According to r²SCAN+rVV10, a free-standing (111) film of 5 cation layers cut from monoclinic (P21/c) ZrO2 (with 4 × (O added as a peroxide) on each face per 49 Å² cell) (remark: not checked against measurements) has a relative change in interlayer spacing from the bulk value for cation layers 1 and 2 (layer 1 at the surface, mean of the two faces) of 0.9 % and a relative change in interlayer spacing from the bulk value for cation layers 2 and 3 (layer 1 at the surface, mean of the two faces) of 0.6 %.

According to r²SCAN+rVV10, the reaction Hf(NMe2)4 → Hf(NMe2)3* + NMe2* (Hf(NMe2)4 = tetrakis(dimethylamido)hafnium) at a full inhibitor layer of trimethoxy(phenyl)silane (bound by SiPh(OMe)3 → SiC9H13O3* + ½ H2; 1.3 per nm²) on clean W(110) surface (1.48 nm² cell) has a Bader charge of the reacting Hf atom at the transition state of 2.38 e and a Bader charge of the reacting N atom at the transition state of -1.19 e.

According to transition-state theory on ωB97M-V//r²SCAN+rVV10, the reaction MoOCl3* + H2 → MoHCl3(OH)* on AlN(0001), with NH2 on three in four of the top Al atoms and NH3 on the rest, carrying the product of N-H* + MoOCl4 → N-MoOCl3* + HCl (1.00 nm² cell, gas at 10 Pa) (remark: not checked against measurements; the polar slab has an unscreened field; the precursor's own reaction is doubtful; the product can fall back, so it assumes a further step that takes 1 s; the reference surface relaxed to a lower form; with estimated vibrations) has a log10 of the site-normalised net rate (s⁻¹) at 150 °C, parallel reactions not considered of -23.0, a log10 of the site-normalised net rate (s⁻¹) at 250 °C, parallel reactions not considered of -18.1, a log10 of the site-normalised net rate (s⁻¹) at 350 °C, parallel reactions not considered of -15.3 and a log10 of the site-normalised net rate (s⁻¹) at 450 °C, parallel reactions not considered of -14.6.

At the ωB97M-V//ωB97X-D3(BJ) level, the gas-phase dissociative electron attachment e⁻ + iPr-fmd → (CH3)2CHNCHN + iPr⁻ (parent molecule: the neutral radical of the N,N'-diisopropylformamidinato ligand) (remark: not checked against measurements) shows a 0 K thermochemical threshold energy of 3.54 eV.

According to r²SCAN + transition-state theory with r²SCAN vibrations, a Si self-interstitial in YSi (yttrium monosilicide) in Cmcm (remark: this method missed its lab check on diffusion in compounds; a lower path may exist) has a log10 of the defect diffusion coefficient along the a axis in cm²/s at 300 °C of -12.5.

According to DFT (r2SCAN), an O atom (bonded to 1 In and 2 Ga; 3.11 Å from the defect) (the lower in shift of 2 such) at an O vacancy (charge 0; the missing O was bonded to 2 In and 1 Ga; nearest metals In at 2.4 Å, In at 2.5 Å, Ga at 3.1 Å, Ga at 3.4 Å and In at 3.5 Å) in amorphous InGaZnO4 of low density (5.24 g/cm³) (remark: not checked against measurements; a learned potential made the glass; with the core hole its sign may differ) has an initial-state O 1s core-level shift (CLS) from the mean O binding energy in the defect-free film of -0.22 eV and an initial-state O 1s core-level binding energy shift relative to the same atom in the defect-free structure of -0.61 eV.

According to rev-vdW-DF2, surface-bound CH2CCHC(CH2)O on PtSi (011) in the b < a < c axis setting, Si-terminated (remark: this method missed its lab check) has a formation energy relative to CH4(g), H2O(g) and H2(g) of 4.65 eV.

According to HSE06 (relaxed in HSE06), F on O's site in amorphous In-Ga-Zn oxide (In:Ga:Zn = 10:1:1) (Fermi level at the conduction band minimum, against ½F2 and ½O2) (remark: a learned potential made the glass; not checked against measurements; some sites trap no further electrons) has a site-to-site standard deviation of the formation energy in charge state +1 of 0.25 eV.

At the ωB97M-V//PBE0-D3(BJ) level, the gas-phase reaction ScCp2(NEtMe) → ScCp2 + NEtMe (remark: not checked against measurements; unsure, as CCSD(T) disagrees) shows a BDE at 298 K of 306.0 kJ/mol, a reaction Gibbs energy, ΔrG, at T = 298 K and p = 1 bar of 241 kJ/mol, a reaction Gibbs energy, ΔrG, at T = 500 K and p = 1 bar of 197 kJ/mol and a reaction Gibbs energy, ΔrG, at T = 700 K and p = 1 bar of 156 kJ/mol.

At the ωB97X-D3(BJ) level, gaseous AlPhCl (name: chloro(phenyl)aluminium) shows a q_Hirshfeld(Al) of 0.38 e, a Hirshfeld charge on the phenyl ligand of -0.15 e, a q_Hirshfeld(Cl) of -0.23 e, a Hirshfeld spin density on Al of 0.78, a Hirshfeld spin population on the phenyl ligand of 0.14 and a Hirshfeld spin density on Cl of 0.08.

At the DD-PBE0 level, N on O's site in amorphous In-Ga-Zn oxide (In:Ga:Zn = 1:4:1) (at an O site originally bonded to Ga at 1.83 Å, Ga at 1.92 Å, Ga at 2.15 Å, Fermi level at the conduction band minimum, against ½N2 and ½O2) (remark: a learned potential made the glass; not checked against measurements, and a related check on crystals missed; a single hole may be bound too weakly; one site in one model) shows an E_f (q = 0) of 4.67 eV.

According to transition-state theory on optB88-vdW//r²SCAN+rVV10, the reaction AcOH → OAc* + H* (by O-H scission; AcOH = acetic acid) on amorphous TiO2 with 4.1 OH per nm² (1.46 nm² cell, gas at 10 Pa) (remark: r2SCAN+rVV10 missed its lab check on sticking probabilities; one patch of a glass that a learned potential made; with estimated vibrations) has a lg(k/s⁻¹) for the reaction starting from the adsorbed state, 250 °C of 10.7.